compound & method & energy from the start [eV] \\
\hline
Si: silicon with 2 Na and 1 H added, and 1 Si removed, in charge state −1, structure ec0018 & PBEsol & 0.37 \\